diamond cubic silicon, V_Si–F_i pair, defect charge +1, Cs point symmetry
functional: RPBE at r²SCAN's lattice
remark: the structure may be metastable in r2SCAN
d(F–Si) at the defect (64-atom host supercell, 1 k-point): 1.688 Å

alpha-quartz SiO2 in P3221, F on O's site next to Zr on Si's site, charge +1, C1 symmetry
functional: HSE06 at r²SCAN's lattice
fluorine–silicon bond distance in the defect center: 1.577 Å